Relaxed structures from a DFT study of Be on Si's site at the Si core of the basal 30° Shockley partial in SiC (P63mc)

They can include metastable forms and reference structures, such as a clean host or a free molecule. Learned potentials proposed many of the starting structures, and made any amorphous part.

The defect in the dipole's cell (BeC448Si447), relaxed in r2SCAN:
896
Lattice="19.1785 -20.1684 -0.681 18.2296 20.1684 0.7312 0 0 12.3107" pbc="T T T"
C 20.726 -0.309 0.03
Si 17.151 0.311 0.041
Si 20.827 -2.197 0.147
C 15.399 -0.33 0.094
Si 11.87 0.265 0.05
C 17.268 -17.957 0.181
Si 20.833 -17.333 0.188
C 20.886 -15.442 0.243
C 20.9 -5.351 0.248
Si 19.108 -4.727 0.235
C 19.059 -2.832 0.167
C 24.451 -2.791 0.2
Si 15.494 -2.219 0.199
Si 26.24 -2.155 0.24
C 15.552 -15.434 0.278
Si 19.112 -14.809 0.254
C 19.14 -12.913 0.287
C 24.501 -12.927 0.312
Si 15.585 -12.287 0.322
Si 20.925 -12.29 0.289
C 15.592 -10.403 0.324
C 20.932 -10.398 0.302
Si 17.369 -9.771 0.302
Si 22.714 -9.763 0.323
C 17.362 -7.879 0.287
C 22.707 -7.861 0.319
Si 15.582 -7.261 0.301
Si 20.92 -7.243 0.287
C 15.563 -5.375 0.275
Si 13.783 -4.756 0.314
Si 24.479 -4.694 0.285
C 13.744 -2.863 0.279
Si 10.25 -2.318 0.338
C 13.806 -12.903 0.362
C 10.256 -10.393 0.429
C 26.287 -10.405 0.383
Si 12.036 -9.776 0.376
Si 28.07 -9.769 0.449
C 12.033 -7.893 0.358
Si 10.253 -7.286 0.419
Si 26.284 -7.214 0.392
C 10.249 -5.414 0.423
C 26.281 -5.304 0.361
C 28.066 -7.857 0.473
Si 8.479 -4.785 0.496
Si 29.887 -4.695 0.537
C 8.486 -2.907 0.535
C 31.667 -5.347 0.588
C 29.923 -2.795 0.588
Si 4.996 -2.222 0.647
Si 8.666 0.247 0.591
C 3.217 -2.845 0.661
Si 31.737 -2.188 0.673
C 5.071 -0.328 0.745
C 31.85 -0.293 0.807
Si 3.322 0.312 0.771
Si 35.415 0.321 0.825
Si 30.109 0.366 0.91
C 3.423 2.202 0.868
Si 7.049 2.787 0.935
C 8.847 2.114 0.989
C 30.211 2.25 1.012
Si 33.739 2.846 0.951
C 7.09 4.684 0.994
Si 5.302 5.337 0.961
Si 7.111 7.859 1.039
Si 10.699 5.296 1.122
Si 32.018 5.376 1.065
C 10.69 7.211 1.123
Si 28.478 2.92 1.199
C 28.482 4.795 1.164
C 26.709 7.292 1.238
Si 12.473 7.853 1.206
Si 28.486 7.902 1.175
C 12.464 9.754 1.214
Si 24.926 10.398 1.23
C 24.928 12.28 1.224
Si 12.469 12.925 1.243
C 25 2.26 1.34
C 12.499 4.683 1.26
C 23.183 4.754 1.333
Si 16.079 5.35 1.332
Si 26.71 5.412 1.257
C 16.053 7.246 1.286
C 21.384 7.265 1.315
Si 17.828 7.876 1.307
Si 23.154 7.896 1.291
C 17.817 9.766 1.293
C 23.149 9.776 1.268
Si 14.247 10.391 1.26
Si 19.596 10.399 1.294
C 14.25 12.292 1.278
C 19.602 12.293 1.299
Si 17.825 12.916 1.306
Si 23.157 12.908 1.27
C 17.849 14.805 1.334
C 23.172 14.792 1.299
Si 16.077 15.439 1.331
Si 21.408 15.431 1.334
C 14.343 2.189 1.428
C 19.71 2.216 1.441
Si 12.526 2.785 1.357
Si 17.921 2.837 1.436
Si 23.229 2.866 1.392
C 17.867 4.726 1.365
Si 21.406 5.373 1.352
C 16.127 17.334 1.389
Si 17.917 17.964 1.408
Si 19.815 0.321 1.55
Si 25.143 0.375 1.544
C 17.997 19.859 1.486
C 18.066 -0.321 1.585
C 23.388 -0.289 1.552
Si 14.455 0.298 1.606
C 19.929 -17.959 1.712
Si 18.165 -17.328 1.729
C 16.397 -2.846 1.737
C 21.74 -2.818 1.705
Si 18.155 -2.209 1.694
Si 23.516 -2.176 1.71
C 12.665 -0.352 1.698
C 18.214 -15.439 1.786
Si 16.446 -14.804 1.817
Si 21.792 -14.815 1.792
C 21.818 -12.916 1.825
Si 18.251 -12.289 1.831
Si 23.606 -12.294 1.848
C 18.26 -10.401 1.839
Si 20.039 -9.767 1.838
C 14.694 -7.881 1.849
C 20.031 -7.871 1.827
Si 18.249 -7.252 1.819
C 18.227 -5.364 1.785
C 23.584 -5.334 1.823
Si 16.443 -4.739 1.796
Si 21.787 -4.715 1.781
C 27.192 -2.738 1.834
Si 12.83 -2.234 1.811
C 16.471 -12.912 1.851
Si 12.921 -12.278 1.912
C 12.926 -10.399 1.906
C 23.609 -10.397 1.868
Si 14.701 -9.772 1.867
Si 25.393 -9.761 1.913
C 25.388 -7.85 1.92
Si 12.913 -7.266 1.885
Si 23.598 -7.23 1.863
C 12.895 -5.38 1.869
Si 11.114 -4.758 1.945
Si 27.184 -4.657 1.912
Si 9.364 -9.776 1.976
C 9.362 -7.899 1.963
Si 7.588 -7.277 2.023
Si 28.963 -7.223 2.03
C 7.597 -5.401 2.045
C 28.97 -5.318 2.044
C 11.068 -2.832 1.952
Si 5.837 -4.75 2.104
Si 32.575 -4.718 2.149
Si 7.664 -2.259 2.116
Si 29.009 -2.116 2.118
C 5.875 -2.856 2.161
C 32.621 -2.821 2.21
Si 2.344 -2.209 2.21
C 7.825 -0.368 2.194
Si 34.421 -2.2 2.252
C 2.416 -0.314 2.287
C 29.132 -0.25 2.339
C 34.505 -0.304 2.348
Si 0.662 0.319 2.307
Si 6.024 0.287 2.274
Si 32.742 0.332 2.377
C 6.124 2.174 2.442
Si 4.342 2.819 2.425
C 32.842 2.221 2.482
C 4.393 4.713 2.483
Si 9.781 2.727 2.62
Si 31.092 2.866 2.557
C 9.792 4.645 2.625
C 31.124 4.753 2.608
Si 8.001 5.309 2.558
C 8.008 7.221 2.583
Be 27.594 0.565 2.745
C 27.598 2.325 2.709
Si 29.363 5.408 2.694
C 29.374 7.289 2.703
Si 9.792 7.849 2.652
C 9.786 9.754 2.678
Si 11.568 10.393 2.743
Si 25.87 2.907 2.848
C 25.821 4.792 2.811
Si 13.397 5.329 2.802
C 13.376 7.231 2.761
C 24.041 7.283 2.828
Si 15.154 7.866 2.812
Si 25.817 7.901 2.783
C 15.143 9.76 2.806
C 20.485 9.771 2.832
C 25.815 9.776 2.761
Si 16.924 10.395 2.829
Si 22.261 10.402 2.812
C 11.567 12.301 2.767
C 16.929 12.292 2.84
C 22.266 12.291 2.811
Si 15.149 12.917 2.826
Si 20.494 12.915 2.838
C 11.608 2.135 2.899
C 22.358 2.23 2.947
C 15.193 4.713 2.872
C 20.529 4.736 2.903
Si 18.747 5.361 2.897
Si 24.055 5.397 2.857
C 18.721 7.256 2.854
Si 20.494 7.885 2.851
C 15.173 14.81 2.854
C 20.514 14.802 2.867
Si 18.746 15.436 2.882
C 18.791 17.33 2.937
C 17.041 2.206 2.984
Si 15.242 2.824 2.956
Si 20.581 2.847 2.966
C 15.408 -0.334 3.138
C 20.71 -0.311 3.106
C 26.055 -0.243 3.07
Si 17.155 0.31 3.098
Si 22.461 0.334 3.068
C 19.054 -2.833 3.246
Si 20.821 -2.199 3.223
C 17.266 -17.956 3.257
Si 20.834 -17.333 3.264
C 20.887 -15.442 3.321
Si 19.113 -14.809 3.331
C 15.564 -5.376 3.349
C 20.898 -5.353 3.326
Si 19.107 -4.728 3.313
C 13.745 -2.867 3.336
C 24.447 -2.794 3.279
Si 15.495 -2.222 3.263
Si 26.231 -2.089 3.299
Si 11.794 0.254 3.299
C 15.551 -15.433 3.354
C 13.805 -12.902 3.44
C 19.14 -12.913 3.365
C 24.499 -12.924 3.389
Si 15.584 -12.287 3.398
Si 20.925 -12.29 3.366
C 15.592 -10.403 3.399
C 20.932 -10.398 3.379
Si 17.369 -9.771 3.379
Si 22.714 -9.764 3.401
C 12.033 -7.893 3.435
C 17.363 -7.879 3.362
C 22.706 -7.863 3.397
Si 15.583 -7.261 3.378
Si 20.919 -7.244 3.364
C 26.279 -5.305 3.44
Si 13.784 -4.758 3.387
Si 24.478 -4.689 3.363
C 10.256 -10.391 3.506
C 26.287 -10.405 3.461
Si 12.036 -9.775 3.452
Si 28.07 -9.768 3.526
Si 10.252 -7.287 3.487
Si 26.284 -7.213 3.47
C 10.248 -5.416 3.493
C 28.066 -7.856 3.55
Si 8.476 -4.791 3.585
Si 29.882 -4.686 3.611
C 8.474 -2.917 3.646
Si 10.23 -2.317 3.599
C 31.663 -5.343 3.664
C 3.218 -2.844 3.732
C 29.914 -2.783 3.665
Si 4.998 -2.222 3.716
Si 31.726 -2.18 3.75
C 5.08 -0.327 3.789
Si 3.326 0.312 3.828
Si 8.594 0.262 3.84
C 31.812 -0.285 3.893
Si 35.412 0.323 3.899
Si 30.033 0.369 3.922
C 3.426 2.201 3.942
Si 7.035 2.802 4.021
Si 33.736 2.847 4.025
Si 5.299 5.343 4.039
C 8.812 2.138 4.085
C 30.193 2.249 4.09
C 7.082 4.694 4.073
Si 32.016 5.377 4.141
Si 7.111 7.86 4.117
C 10.219 -0.507 4.161
Si 28.453 2.92 4.202
C 28.481 4.802 4.248
Si 10.701 5.296 4.197
C 10.691 7.211 4.199
C 12.504 4.688 4.332
Si 26.709 5.415 4.325
C 26.708 7.296 4.316
Si 12.473 7.852 4.283
Si 28.485 7.904 4.252
C 12.464 9.754 4.292
C 23.149 9.777 4.346
Si 14.247 10.391 4.338
Si 24.926 10.4 4.307
C 24.928 12.282 4.301
Si 12.468 12.928 4.32
Si 23.158 12.909 4.346
C 24.989 2.261 4.411
Si 12.539 2.795 4.429
C 17.866 4.725 4.444
C 23.18 4.755 4.411
Si 16.078 5.348 4.41
Si 21.405 5.374 4.429
C 16.052 7.245 4.363
C 21.383 7.266 4.392
Si 17.828 7.876 4.385
Si 23.153 7.897 4.367
C 17.817 9.766 4.371
Si 19.596 10.399 4.372
C 14.249 12.294 4.355
C 19.601 12.293 4.377
Si 17.825 12.916 4.383
C 17.849 14.806 4.411
C 23.173 14.792 4.372
Si 16.077 15.44 4.407
Si 21.408 15.431 4.409
Si 25.103 0.362 4.523
C 14.36 2.191 4.501
C 19.707 2.215 4.52
Si 17.919 2.835 4.515
Si 23.225 2.867 4.464
C 16.126 17.335 4.463
Si 17.917 17.964 4.485
C 23.352 -0.291 4.621
Si 19.805 0.319 4.628
C 17.994 19.86 4.563
C 18.048 -0.32 4.665
Si 14.541 0.297 4.669
C 19.931 -17.96 4.789
Si 18.165 -17.329 4.805
C 16.386 -2.842 4.816
C 21.733 -2.822 4.782
Si 18.147 -2.209 4.772
Si 23.504 -2.175 4.774
C 12.85 -0.367 4.755
C 18.214 -15.439 4.863
Si 16.445 -14.804 4.894
Si 21.788 -14.811 4.871
C 16.47 -12.911 4.929
C 21.816 -12.914 4.903
Si 18.251 -12.289 4.909
Si 23.605 -12.294 4.927
C 18.259 -10.401 4.917
C 23.609 -10.397 4.947
Si 14.707 -9.776 4.944
Si 20.038 -9.768 4.916
C 14.706 -7.893 4.926
C 20.03 -7.871 4.904
Si 18.247 -7.252 4.897
Si 23.597 -7.231 4.94
C 12.928 -5.419 4.947
C 18.224 -5.363 4.863
C 23.582 -5.338 4.9
Si 16.438 -4.737 4.875
Si 21.784 -4.717 4.858
C 27.19 -2.733 4.907
Si 12.876 -2.261 4.885
Si 12.923 -12.274 4.989
C 12.928 -10.396 4.984
Si 25.393 -9.761 4.991
C 9.365 -7.891 5.042
C 25.387 -7.85 4.998
Si 12.93 -7.286 4.962
Si 11.154 -4.838 5.019
Si 27.183 -4.656 4.983
C 11.169 -3.008 5.022
Si 9.365 -9.772 5.054
Si 7.587 -7.278 5.102
Si 28.963 -7.222 5.106
C 7.589 -5.406 5.126
C 28.97 -5.317 5.12
Si 5.827 -4.756 5.182
Si 32.576 -4.719 5.223
C 5.842 -2.87 5.24
Si 7.601 -2.252 5.198
Si 29.009 -2.142 5.204
C 32.625 -2.821 5.281
Si 2.351 -2.209 5.287
Si 34.423 -2.199 5.326
C 7.614 -0.358 5.294
C 2.434 -0.313 5.362
C 34.508 -0.304 5.417
Si 0.67 0.318 5.382
Si 5.927 0.303 5.365
Si 32.748 0.334 5.437
C 29.142 -0.253 5.477
C 6.1 2.188 5.522
Si 4.332 2.831 5.505
C 32.841 2.223 5.556
Si 31.088 2.865 5.62
C 4.387 4.72 5.562
Si 8.003 5.309 5.634
Si 9.8 2.74 5.687
C 9.797 4.652 5.702
C 31.124 4.753 5.684
C 8.008 7.221 5.661
Si 9.793 7.848 5.729
C 27.586 2.374 5.781
Si 29.369 5.42 5.76
C 13.374 7.229 5.839
C 29.377 7.297 5.779
C 9.787 9.754 5.755
C 25.816 9.78 5.839
Si 11.568 10.393 5.82
C 11.567 12.302 5.844
C 10.245 -0.515 5.901
Si 25.833 2.928 5.91
C 25.82 4.799 5.888
Si 13.395 5.325 5.883
Si 24.051 5.401 5.931
C 18.722 7.256 5.931
C 24.041 7.285 5.905
Si 15.154 7.866 5.89
Si 20.494 7.885 5.928
Si 25.817 7.905 5.859
C 15.142 9.759 5.883
C 20.486 9.771 5.91
Si 16.924 10.395 5.906
Si 22.262 10.403 5.89
C 16.929 12.292 5.917
C 22.267 12.292 5.889
Si 15.15 12.917 5.903
Si 20.494 12.916 5.916
C 15.173 14.81 5.931
C 20.516 14.803 5.944
C 11.639 2.154 5.959
C 22.36 2.23 6.027
Si 15.239 2.822 6.037
Si 20.581 2.847 6.044
C 15.191 4.713 5.953
C 20.529 4.736 5.981
Si 18.747 5.361 5.974
Si 18.747 15.437 5.959
C 18.794 17.332 6.014
C 25.94 -0.287 6.086
Si 22.457 0.335 6.138
Si 27.578 0.556 6.131
C 17.039 2.206 6.067
C 15.401 -0.33 6.25
C 20.708 -0.312 6.186
Si 11.87 0.265 6.206
Si 17.152 0.311 6.197
C 17.266 -17.957 6.333
Si 20.832 -17.333 6.343
C 19.053 -2.834 6.323
Si 20.819 -2.2 6.3
C 15.551 -15.434 6.432
C 20.886 -15.442 6.399
Si 19.112 -14.809 6.408
C 19.14 -12.913 6.442
Si 20.925 -12.29 6.444
C 17.362 -7.878 6.442
Si 20.919 -7.244 6.442
C 15.564 -5.375 6.431
C 20.897 -5.354 6.404
Si 19.106 -4.729 6.39
Si 24.472 -4.698 6.439
C 13.744 -2.863 6.435
C 24.43 -2.803 6.353
Si 15.495 -2.219 6.354
Si 26.206 -2.139 6.363
C 13.805 -12.903 6.517
C 24.501 -12.927 6.467
Si 15.584 -12.287 6.477
C 15.592 -10.403 6.48
C 20.931 -10.398 6.458
C 26.288 -10.405 6.539
Si 12.036 -9.774 6.532
Si 17.369 -9.771 6.457
Si 22.713 -9.763 6.479
C 12.033 -7.892 6.513
C 22.706 -7.862 6.475
Si 15.583 -7.26 6.456
Si 26.284 -7.213 6.547
C 26.279 -5.301 6.517
Si 13.783 -4.756 6.47
Si 10.25 -2.318 6.494
C 10.257 -10.391 6.584
Si 28.07 -9.768 6.603
C 28.066 -7.856 6.627
Si 10.253 -7.286 6.574
C 10.249 -5.414 6.578
C 31.669 -5.348 6.741
Si 8.479 -4.785 6.651
Si 29.891 -4.696 6.686
C 8.486 -2.907 6.69
C 29.934 -2.797 6.739
Si 8.666 0.247 6.747
C 3.217 -2.844 6.816
Si 4.996 -2.222 6.802
Si 31.747 -2.189 6.825
C 5.071 -0.328 6.9
Si 3.321 0.312 6.926
C 31.873 -0.295 6.966
Si 30.138 0.349 7.024
Si 35.413 0.322 6.972
C 3.423 2.202 7.023
C 8.847 2.114 7.144
Si 7.049 2.787 7.091
Si 33.737 2.846 7.099
C 7.09 4.684 7.149
Si 5.302 5.337 7.116
C 30.201 2.246 7.166
Si 32.016 5.376 7.216
Si 7.111 7.86 7.194
Si 28.48 2.974 7.29
C 28.49 4.828 7.32
Si 10.699 5.296 7.277
C 10.69 7.211 7.278
Si 28.487 7.904 7.33
C 12.499 4.683 7.416
Si 26.71 5.422 7.401
C 16.053 7.246 7.441
C 26.708 7.298 7.392
Si 12.473 7.853 7.361
Si 23.154 7.897 7.445
C 12.464 9.754 7.369
C 17.817 9.766 7.448
C 23.149 9.777 7.425
Si 14.248 10.39 7.415
Si 19.596 10.399 7.449
Si 24.926 10.399 7.386
C 14.251 12.292 7.433
C 24.928 12.28 7.38
Si 12.47 12.925 7.397
Si 23.157 12.908 7.426
C 25.001 2.253 7.492
Si 12.526 2.785 7.513
Si 23.226 2.866 7.543
C 17.868 4.726 7.521
C 23.183 4.753 7.489
Si 16.079 5.35 7.488
Si 21.405 5.373 7.507
C 21.384 7.265 7.47
Si 17.828 7.876 7.463
C 19.602 12.293 7.454
Si 17.825 12.916 7.461
C 17.849 14.806 7.488
C 23.172 14.792 7.455
Si 16.077 15.44 7.484
Si 21.408 15.431 7.489
C 16.126 17.336 7.539
Si 25.077 0.356 7.622
C 14.343 2.189 7.584
C 19.71 2.216 7.599
Si 17.921 2.837 7.593
Si 17.917 17.964 7.561
C 17.995 19.86 7.637
C 18.066 -0.321 7.745
C 23.35 -0.298 7.711
Si 19.815 0.321 7.709
Si 14.456 0.298 7.762
C 19.928 -17.96 7.866
Si 18.164 -17.329 7.883
C 18.213 -15.44 7.941
Si 21.791 -14.815 7.948
C 18.227 -5.364 7.941
Si 21.783 -4.718 7.937
C 16.397 -2.846 7.894
C 21.732 -2.823 7.862
Si 18.154 -2.21 7.851
Si 23.503 -2.184 7.857
C 12.666 -0.352 7.854
Si 16.445 -14.805 7.971
C 16.47 -12.913 8.006
C 21.818 -12.916 7.981
Si 18.251 -12.29 7.987
Si 23.606 -12.294 8.004
C 18.259 -10.401 7.995
C 23.609 -10.397 8.024
Si 14.702 -9.771 8.022
Si 20.038 -9.768 7.994
C 14.695 -7.88 8.004
C 20.031 -7.871 7.983
Si 12.913 -7.266 8.04
Si 18.248 -7.252 7.975
Si 23.597 -7.232 8.019
C 12.895 -5.379 8.025
C 23.582 -5.336 7.981
Si 16.443 -4.739 7.952
C 27.206 -2.721 7.98
Si 12.83 -2.234 7.966
Si 12.924 -12.275 8.068
C 12.927 -10.398 8.062
Si 9.364 -9.776 8.132
Si 25.393 -9.761 8.068
C 9.362 -7.9 8.119
C 25.387 -7.85 8.075
Si 11.114 -4.758 8.101
Si 27.19 -4.657 8.06
C 11.068 -2.832 8.108
Si 7.589 -7.277 8.179
Si 28.964 -7.225 8.183
C 7.597 -5.401 8.201
C 28.974 -5.319 8.197
Si 5.837 -4.75 8.259
Si 32.579 -4.723 8.303
C 5.874 -2.856 8.316
Si 7.664 -2.259 8.272
Si 29.051 -2.162 8.28
C 7.825 -0.368 8.35
C 32.629 -2.825 8.364
Si 2.344 -2.209 8.365
Si 34.429 -2.201 8.406
C 2.415 -0.314 8.442
Si 6.023 0.287 8.429
C 34.521 -0.306 8.502
Si 0.661 0.319 8.461
Si 32.768 0.331 8.528
Si 27.647 0.552 8.505
C 29.284 -0.293 8.576
C 6.124 2.174 8.597
C 32.847 2.22 8.635
Si 4.342 2.819 8.58
C 4.393 4.712 8.639
Si 31.099 2.866 8.702
Si 8.001 5.308 8.713
C 8.008 7.221 8.738
Si 9.781 2.726 8.775
C 9.792 4.645 8.78
C 31.126 4.752 8.763
Si 29.372 5.418 8.848
Si 9.793 7.849 8.807
C 9.787 9.755 8.832
C 27.628 2.371 8.867
C 13.376 7.231 8.916
C 29.376 7.294 8.862
Si 25.818 7.903 8.938
C 25.815 9.776 8.918
Si 11.569 10.392 8.898
C 11.569 12.3 8.922
Si 25.858 2.922 8.992
C 15.193 4.713 9.027
C 25.83 4.792 8.963
Si 13.397 5.329 8.957
Si 24.056 5.397 9.01
C 18.722 7.255 9.009
C 24.044 7.282 8.982
Si 15.155 7.866 8.967
Si 20.494 7.885 9.006
C 15.143 9.759 8.961
C 20.485 9.771 8.987
Si 16.925 10.395 8.984
Si 22.262 10.402 8.968
C 16.93 12.292 8.995
C 22.266 12.291 8.967
Si 15.151 12.916 8.981
Si 20.494 12.915 8.994
C 15.176 14.809 9.009
C 20.514 14.802 9.022
Si 18.746 15.436 9.037
C 11.608 2.135 9.055
C 17.041 2.206 9.141
C 22.364 2.229 9.106
Si 15.242 2.824 9.112
Si 20.581 2.847 9.123
C 20.53 4.736 9.059
Si 18.748 5.361 9.052
C 18.79 17.331 9.091
C 26.075 -0.245 9.194
Si 22.465 0.337 9.231
C 15.408 -0.334 9.295
C 20.717 -0.311 9.273
Si 17.155 0.311 9.256
C 17.268 -17.957 9.413
Si 20.834 -17.334 9.419
C 19.056 -2.833 9.404
C 24.453 -2.788 9.428
Si 15.495 -2.222 9.42
Si 20.822 -2.2 9.382
Si 26.24 -2.127 9.45
C 15.552 -15.434 9.51
C 20.886 -15.443 9.476
Si 19.112 -14.809 9.486
C 19.14 -12.914 9.52
C 24.499 -12.924 9.545
Si 20.925 -12.29 9.521
C 20.932 -10.398 9.535
Si 17.369 -9.771 9.534
C 17.362 -7.879 9.518
Si 15.583 -7.261 9.534
Si 20.919 -7.244 9.521
C 15.564 -5.376 9.506
C 20.898 -5.353 9.484
Si 13.784 -4.758 9.542
Si 19.107 -4.728 9.47
Si 24.48 -4.692 9.515
C 13.745 -2.867 9.492
Si 11.794 0.254 9.454
C 13.806 -12.903 9.595
Si 15.585 -12.287 9.553
C 15.592 -10.403 9.555
C 26.288 -10.405 9.616
Si 12.036 -9.775 9.608
Si 22.714 -9.764 9.557
C 12.033 -7.893 9.59
C 22.706 -7.862 9.554
Si 10.252 -7.287 9.643
Si 26.285 -7.214 9.623
C 10.248 -5.416 9.649
C 26.283 -5.301 9.591
C 10.256 -10.392 9.663
Si 28.07 -9.769 9.681
C 28.067 -7.856 9.705
Si 8.476 -4.791 9.74
C 31.671 -5.351 9.82
Si 29.893 -4.706 9.768
C 8.474 -2.917 9.801
C 29.938 -2.81 9.825
Si 10.229 -2.317 9.754
C 3.217 -2.844 9.887
Si 4.997 -2.222 9.872
Si 31.752 -2.191 9.91
C 5.08 -0.327 9.944
Si 3.325 0.311 9.983
Si 8.594 0.262 9.996
C 31.878 -0.296 10.059
Si 35.419 0.321 10.057
Si 30.143 0.357 10.102
C 3.425 2.201 10.098
C 8.812 2.138 10.24
C 30.22 2.241 10.25
Si 7.035 2.802 10.176
Si 33.74 2.847 10.181
C 7.082 4.694 10.228
Si 5.299 5.342 10.195
C 10.219 -0.507 10.316
Si 32.019 5.376 10.297
Si 7.111 7.859 10.272
Si 28.501 2.936 10.376
C 28.488 4.8 10.406
Si 10.7 5.296 10.352
C 10.691 7.211 10.354
Si 12.473 7.852 10.438
Si 28.487 7.903 10.411
C 12.464 9.753 10.447
C 12.504 4.688 10.487
Si 26.713 5.412 10.484
C 16.052 7.245 10.519
C 21.385 7.265 10.548
C 26.71 7.291 10.471
Si 17.828 7.876 10.541
Si 23.155 7.896 10.523
C 17.817 9.765 10.526
C 23.15 9.776 10.502
Si 14.248 10.39 10.493
Si 19.596 10.399 10.527
Si 24.926 10.399 10.463
C 14.252 12.291 10.511
C 19.602 12.293 10.532
C 24.928 12.281 10.457
Si 12.471 12.922 10.475
Si 17.826 12.915 10.539
Si 23.158 12.909 10.501
C 23.173 14.792 10.527
C 25.01 2.267 10.567
Si 12.539 2.796 10.584
Si 23.227 2.869 10.622
C 17.866 4.725 10.599
C 23.186 4.754 10.566
Si 16.078 5.348 10.566
Si 21.407 5.373 10.585
C 17.85 14.805 10.567
Si 16.078 15.438 10.563
Si 21.408 15.431 10.564
C 16.128 17.334 10.621
Si 17.918 17.964 10.641
Si 25.135 0.388 10.697
C 14.359 2.191 10.656
C 19.709 2.215 10.676
Si 17.919 2.835 10.671
C 17.999 19.859 10.72
C 18.051 -0.319 10.823
C 23.4 -0.291 10.788
Si 14.54 0.297 10.825
Si 19.809 0.321 10.79
C 19.931 -17.961 10.945
C 21.745 -2.817 10.938
Si 18.149 -2.208 10.929
Si 23.52 -2.18 10.937
C 12.85 -0.367 10.911
Si 18.166 -17.33 10.962
C 18.215 -15.44 11.019
Si 21.788 -14.812 11.026
C 18.224 -5.363 11.019
Si 16.438 -4.737 11.031
Si 21.788 -4.715 11.014
C 16.387 -2.842 10.972
Si 12.875 -2.261 11.04
Si 16.446 -14.805 11.05
C 16.47 -12.912 11.084
C 21.816 -12.914 11.059
Si 12.923 -12.276 11.146
Si 18.251 -12.289 11.064
Si 23.605 -12.294 11.082
C 12.927 -10.398 11.14
C 18.259 -10.401 11.072
C 23.61 -10.397 11.102
Si 14.706 -9.777 11.1
Si 20.038 -9.768 11.072
Si 25.393 -9.761 11.146
C 14.705 -7.894 11.082
C 20.03 -7.871 11.061
Si 12.93 -7.287 11.118
Si 18.247 -7.252 11.052
Si 23.599 -7.23 11.095
C 12.928 -5.419 11.102
C 23.586 -5.333 11.056
Si 27.187 -4.666 11.14
C 27.199 -2.734 11.063
Si 9.365 -9.772 11.211
C 9.364 -7.892 11.197
C 25.388 -7.849 11.153
Si 11.154 -4.838 11.175
C 11.168 -3.008 11.177
Si 7.587 -7.278 11.258
Si 28.964 -7.227 11.262
C 7.589 -5.406 11.281
C 28.972 -5.323 11.276
Si 5.827 -4.756 11.337
Si 29.028 -2.177 11.35
Si 32.578 -4.723 11.383
C 5.842 -2.87 11.395
C 32.63 -2.827 11.445
Si 7.601 -2.252 11.353
Si 2.351 -2.209 11.443
C 7.614 -0.358 11.45
Si 34.428 -2.201 11.487
C 2.434 -0.314 11.519
Si 0.671 0.317 11.54
Si 5.927 0.303 11.521
C 29.186 -0.279 11.586
C 34.522 -0.306 11.583
Si 32.77 0.332 11.61
C 6.1 2.188 11.677
C 32.851 2.221 11.715
Si 4.332 2.831 11.66
C 4.387 4.72 11.717
Si 9.8 2.74 11.843
Si 31.104 2.868 11.789
C 31.128 4.753 11.841
Si 8.002 5.309 11.79
C 8.008 7.221 11.816
C 27.609 2.33 11.944
C 9.797 4.652 11.857
Si 29.37 5.41 11.93
C 29.376 7.289 11.938
Si 9.793 7.848 11.884
C 9.787 9.754 11.91
Si 27.641 0.534 11.982
C 25.83 4.787 12.044
Si 13.394 5.325 12.038
C 13.374 7.229 11.995
Si 15.154 7.865 12.045
Si 25.819 7.902 12.016
C 15.143 9.759 12.039
C 25.816 9.777 11.994
Si 11.569 10.392 11.976
Si 22.262 10.403 12.045
C 11.568 12.3 12
C 22.267 12.292 12.044
C 10.245 -0.515 12.056
C 11.639 2.154 12.114
Si 25.836 2.92 12.089
C 15.191 4.713 12.108
C 20.531 4.736 12.135
Si 18.748 5.361 12.129
Si 24.055 5.396 12.09
C 18.722 7.255 12.087
C 24.045 7.281 12.061
Si 20.495 7.885 12.084
C 20.486 9.771 12.065
Si 16.924 10.394 12.062
C 16.93 12.291 12.073
Si 15.151 12.915 12.059
Si 20.494 12.916 12.071
C 15.175 14.808 12.087
C 20.516 14.803 12.1
Si 18.747 15.437 12.115
C 17.038 2.206 12.222
C 22.367 2.23 12.181
Si 15.238 2.823 12.192
Si 20.584 2.847 12.199
C 18.794 17.332 12.17
C 26.064 -0.263 12.317
Si 22.482 0.338 12.308
